DFT results

Formula	Space group	Case	Theory	Remark	Result
monoclinic HfNbN₂ (hafnium niobium nitride)	C2/m, monoclinic	-	PBEsol	-	density of states within about 0.2 eV of the Fermi level 0.335 states/eV per atom
(0 0 1)-oriented rock-salt zirconium(IV) carbide surface	Fm3̄m, cubic	t_film = 7.0 Å	PBE	-	density of states within about 0.2 eV of the Fermi level 0.189 states/eV per atom
(0 0 1)-oriented ZrSi2-type hafnium digermanide surface	-	t_film = 7.4 Å	LDA	-	density of states within about 0.2 eV of the Fermi level 0.349 states/eV per atom
(112̄0)-oriented hexagonal MoSiC₂ surface	P6₃mc, hexagonal	t_film = 7.7 Å	PBEsol	-	density of states within about 0.2 eV of the Fermi level 0.514 states/eV per atom
Zr2CS MAX phase	P63/mmc	-	LDA	-	density of states within about 0.2 eV of the Fermi level 0.194 states/eV per atom
(1 0 0)-oriented orthorhombic intermetallic NbMo₂ surface	Fmmm, orthorhombic	t_film = 6.3 Å	PBEsol	-	density of states within about 0.2 eV of the Fermi level 1.366 states/eV per atom
ordered PtGe₀.₅Si₀.₅	-	(100) film, approximately 7 Å thick, indexed in the ordered unit cell, with Sn on the outermost Ge sites	PBEsol	-	density of states within about 0.2 eV of the Fermi level 0.397 states/eV per atom
(0 0 1)-oriented orthorhombic iron diantimonide surface	Pnnm, orthorhombic	t_film = 7.8 Å	PBE	doubtful	density of states within about 0.2 eV of the Fermi level 0.843 states/eV per atom
Nb2WCN2	Amm2	(010) surface, 17.7 Å film	PBE	-	density of states within about 0.2 eV of the Fermi level 0.292 states/eV per atom
tetragonal intermetallic Fe₄Co	I4/mmm, tetragonal	-	r²SCAN+rVV10	-	density of states within about 0.2 eV of the Fermi level 0.429 states/eV per atom; spin polarisation near the Fermi level -43.93 %; largest spin moment on one atom 2.831 μB
(0 0 1)-oriented rock-salt scandium(III) nitride surface	-	t_film = 13.4 Å	PBEsol	-	density of states within about 0.2 eV of the Fermi level 0.017 states/eV per atom
(0 0 1)-oriented B20 nickel monosilicide surface	-	t_film = 11.2 Å	LDA	-	density of states within about 0.2 eV of the Fermi level 0.325 states/eV per atom
TaC	-	(110) film, about 8 Å thick, with Nb for the outermost Ta	PBEsol	-	density of states within about 0.2 eV of the Fermi level 0.378 states/eV per atom
(1 1 1)-oriented L12 In₃Y surface	-	t_film = 5.3 Å	PBE	doubtful	density of states within about 0.2 eV of the Fermi level 0.723 states/eV per atom
ZrMoN2	P-6m2	(11-20) surface, 9.0 Å film	PBE	-	density of states within about 0.2 eV of the Fermi level 0.673 states/eV per atom
orthorhombic intermetallic CoNi₂Al₃	Cmmm, orthorhombic	-	PBE	-	density of states within about 0.2 eV of the Fermi level 0.597 states/eV per atom